DFT (r2SCAN) run on SrPtGa2Si (space group I4mm), at 7.5 GPa finished: lattice parameter a = 4.186 angstrom, lattice constant c = 10.49 angstrom, D_calc = 8.138 g cm⁻³, mean nearest-neighbour (NN) spacing = 2.565 angstrom, shortest Si–neighbor distance in the first coordination shell = 2.351 angstrom, maximum first-shell Si–neighbour separation r_max = 2.593 angstrom